Calculated properties

Formula  Space group  System  Theory  Remark  Enthalpy of formation [eV/atom]  experimental value
In$_6$PAs$_5$  P3m1  -  SCAN  doubtful: it includes the strain energy of another functional's geometry  -0.32  -
sodium lanthanum titanium oxide NaLaTi$_2$O$_6$  Cmmm  -  MACE-MPA-0 (machine-learned potential)  -  -3.18  -
TaY$_2$NO$_8$  Cm  -  MACE-MPA-0 (machine-learned potential)  -  -2.30  -
Sn4S5Se3  Pm  Pm order with 50% unlike pairs  MACE-MPA-0+D3(BJ) (machine-learned potential)  -  -0.50  -
AlGe$_2$TaO$_6$  P4/mmm  -  MACE-MPA-0 (machine-learned potential)  -  -2.11  -
cadmium zinc oxide CdZn$_2$O$_3$  P3m1  -  PBE  -  -1.25  -
SnReS2Se2  P3m1  -  optB88-vdW  -  -0.12  -
Mg$_2$SiO$_4$  Pbam  -  TPSS  doubtful: it includes the strain energy of another functional's geometry  -2.78  Mg2SiO4 (Pnma): formation enthalpy = -2176.9 kJ/mol, or -3.2232 eV/atom (single crystal, 298.15 K, HF solution calorimetry)
scandium indium oxide ScIn$_3$O$_6$  R3  -  PBE  -  -2.02  -
tin silicide SnSi$_{15}$  Amm2  -  PET-OMAD-S (machine-learned potential)  -  0.03  -
LaBa$_2$PO$_6$  Fm$\bar{3}$m  -  r2SCAN  doubtful: it includes the strain energy of another functional's geometry  -2.99  -
GaBAsSb  R3m  -  rev-vdW-DF2  -  0.22  -
CoPd2NiGe4  Pm  -  AM05  doubtful: it includes the strain energy of another functional's geometry  -0.38  -
MgCd3Zn4O8  P3m1  -  PBEsol  -  -1.43  -
EuGa2B2O7  Cmcm  -  PBE+U  -  -2.75  -
tantalum vanadium hydride TaVH  Cm  -  PBEsol  -  -0.18  -
copper zinc oxide CuZnO$_2$  R$\bar{3}$m  -  SevenNet-l3i5 (machine-learned potential)  -  -0.79  -
tin zirconium molybdenum sulfide Sn$_2$ZrMo$_2$S$_{10}$  P$\bar{3}$m1  -  LDA  doubtful: it includes the strain energy of another functional's geometry  -0.83  -
indium gallium aluminum sulfide In$_2$GaAlS$_6$  R3  -  SevenNet-l3i5 (machine-learned potential)  -  -0.61  -
niobium zirconium nitride Nb$_2$ZrN$_3$  P2/m  -  PET-MAD-S 1.6 (machine-learned potential)  -  -1.40  -
Mn6GaBi  P-6m2  -  PBE  -  0.23  -
cadmium tin nitride CdSnN$_2$  R3m  -  PET-MAD-S 1.6 (machine-learned potential)  -  0.25  -
HgZnAl6  P4/mmm  -  PET-OMat-S (machine-learned potential)  -  0.10  -
GaIn$_2$NAs$_2$  Imm2  -  PBEsol  -  -0.05  -